Formula; Space group; Method; Result
Ac4N2Se2O; Cm; HSE06; calculated E_g 2.30 eV
Hf2PdAl3; R-3m; PBEsol; B_0 142 GPa